r²SCAN, with a whole hole gives TiNb2Mn4Al (P4/mmm) (element: Al, hole: whole) a cross-section at the first peak of the Al K edge with a whole hole of 0.261 Mb.